Calculated properties

GGA-PBEsol predicts that K$_{2}$TaPO$_{6}$ (space group Fm$\bar{3}$m) has an ε(0) of 36.1.
GGA-PBEsol gives wurtzite MgO (space group P63mc) an ε(0) of 6.0. Measurements on MgO (Fm-3m) find a static permittivity of 9.65.
GGA-PBEsol predicts that rutile titania (space group P4$_{2}$/mnm) (remark: doubtful) has an ε(0) of 441.0. In the lab, it shows a static permittivity of 100 (rutile, static).
GGA-PBE predicts that scheelite-type NaO4I (space group I41/a) (at 6 GPa) has an ε(0) of 9.8. In the lab, NaO4I (scheelite structure, I41/a) at ambient pressure shows a static permittivity of 6.3 (polycrystal, 298 K).
r²SCAN predicts that ordered In$_{0.5}$Ga$_{0.5}$P (space group Pmn2$_{1}$) (-0.75% equibiaxial strain in (001)) has an ε(0) of 12.1.
GGA-PBEsol predicts that YAlO$_{3}$ (yttrium monoaluminate) (space group Imma) (uniaxial strain ∥ [001]: +0.75%) has an ε(0) of 23.3. As measured, unstrained YAlO3 (Pnma) has a static permittivity of 16 (300 K, at 10 GHz).
AM05 predicts that rock-salt barium monoselenide (uniaxial strain ∥ [111]: +3.6%) has an ε(0) of 14.9. As measured, unstrained BaSe (Fm-3m) has a static permittivity of 10.7.
GGA-PBEsol predicts that ordered AlP$_{0.25}$As$_{0.75}$ (space group Pmm2) (+1% equibiaxial strain in (001)) (remark: doubtful) has an ε(0) of 11.4.
GGA-PBE gives double perovskite strontium aluminum tantalate an ε(0) of 26.9. When Sr2AlTaO6 (Fm-3m) is measured, the static permittivity is 12.
GGA-PBEsol gives β-germanium(IV) nitride (space group P6$_{3}$/m) an ε(0) of 10.2. Experiment gives Ge3N4 (phase not stated) a static permittivity of 6.5 (film).
GGA-PBEsol predicts that alpha-lithium metaaluminate (space group R$\bar{3}$m) (-1.2% equibiaxial strain in (0001)) has an ε(0) of 10.6.
GGA-PBEsol predicts that zinc-blende InP (space group F-43m) (remark: doubtful) has an ε(0) of 15.1. As measured, InP (F-43m) has a static permittivity of 12.1 (zincblende).
GGA-PBEsol predicts that TiSiC$_{2}$ (space group P3m1) (uniaxial strain ∥ [0001]: -1%) (remark: doubtful) has an ε(0) of 23.1.
GGA-PBE predicts that BaMgS$_{2}$ (space group R$\bar{3}$m) (same cell size and shape as SrMgS$_{2}$) has an ε(0) of 13.7.
GGA-PBEsol predicts that TlCl (thallous chloride) (space group Cmcm) has an ε(0) of 22.7. In experiments on TlCl (Pm-3m), the static permittivity is 32.3.
GGA-PBEsol gives ScAlN2 (space group P3m1) an ε(0) of 11.7.
LDA predicts that CdZnS2 (space group P-4m2) (+2% uniaxial strain along [110], other dimensions held) (remark: doubtful) has an ε(0) of 9.6.
GGA-PBEsol predicts that ScInAlN3 (space group P3m1) (+1% biaxial strain in the (0001) plane, other dimensions held) has an ε(0) of 37.3.
GGA-PBEsol gives ordered Sn$_{0.5}$Ge$_{0.25}$Si$_{0.25}$O$_{2}$ (space group Cmmm) (+2.4% [001] uniaxial strain, lateral dimensions fixed) (remark: doubtful) an ε(0) of 14.6.
GGA-PBE predicts that ordered CdSe$_{0.5}$S$_{0.5}$ (space group Pmn2$_{1}$) (+1.5% equibiaxial strain in (001)) (remark: doubtful) has an ε(0) of 11.8.
GGA-PBE predicts that BC$_{2}$N (space group Pmm2) has an ε(0) of 7.0.
GGA-PBEsol predicts that Tl2SiF6 (space group Fm-3m) (remark: doubtful) has an ε(0) of 19.5.
GGA-PBE predicts that KAuSeO$_{6}$ (space group P312) (under an applied pressure of 4 GPa) has an ε(0) of 8.1.
GGA-PBEsol predicts that fluorite-type strontium dichloride (initial structure: fluorite) has an ε(0) of 7.8. When SrCl2 (Fm-3m) is measured, the static permittivity is 9.19 (298 K).